Formula & System & Theory & Remark & Most stable charge state over the full Si bandgap [e] \\
\hline
O interstitial close to the Si(110)/SiO$_2$ interface & 0.7 Å into the Si from interface 1, bonded to 2 Si at charge 0 & r2SCAN & one site in one model; shallow levels aren't counted & 0.00 \\